Calculated properties

compound; space group; theory; remark; energy relative to anatase [meV per atom]
TiO2; Pnma, #62; r2SCAN; doubtful: it includes the strain energy of another functional's geometry; 74.43